Computed values

Calculations on a Ga atom (neighbours O at 1.85, 1.96, 1.97 and 2.19 Å; H at 1.60 Å; nearest metal Ga at 3.04 Å; 1.6 Å from the defect) at interstitial H (charge -1; as H on metal; nearest metals Ga at 1.6 Å, Zn at 2.1 Å, In at 2.8 Å, Zn at 3.0 Å and Zn at 3.2 Å) in In-Ga-Zn oxide (amorphous, 1:2:1 metal atomic ratio) with DFT (r2SCAN) (remark: such values missed their lab check; a learned potential made the glass; usually not the lowest form at this charge) yield a ⁷¹Ga quadrupolar coupling constant C_Q of -31.5 MHz and an EFG asymmetry parameter η of 0.27.
Calculations on a Ga atom (bonded to 5 O at 1.91 to 2.03 Å) in non-crystalline In-Ga oxide of metal composition In:Ga = 1:2 (pristine, quenched model 4) with LAK on r2SCAN geometries (remark: such values missed their lab check; a learned potential made the glass) yield a ⁷¹Ga quadrupolar coupling constant C_Q of -13.8 MHz.